rSCAN run on Au7Ag2 (P-31m) finished: density of states within about 0.2 eV of the Fermi level = 0.241 states/eV per atom
PBEsol run on Sr2Mg2ZnIn3Si4 (Cm) finished: formation energy = -0.2 eV/atom
PET-OMat-S (machine-learned potential) run on Sc5Sb4Se (I4/m) finished: volume = 25 Å³/atom
r2SCAN run on K3CrO8 (I-42m) finished: formation energy = -1.3 eV/atom